Calculated properties

PBEsol gives PdPtCo2O4 (space group C2/m) (+3% isotropic strain within the (100) plane) an atomic volume of 10.5 A^3/atom. PBEsol gives LiGaO2 (space group I41/amd) an εs of 20.8. Measurements on LiGaO2 (Pna21) find a static permittivity of 8.5 (for longitudinal-wave transducer element). LDA predicts that a 2D slab of HfTiSe4 (uniaxially strained by +2% along a shortest lattice vector) has a calculated bandgap of 0.00 eV. HSEsol predicts that monoclinic hafnium oxide (space group P21/c) has a calculated bandgap of 5.53 eV. As measured, it has a band gap of 6.0 eV (monoclinic, approximate).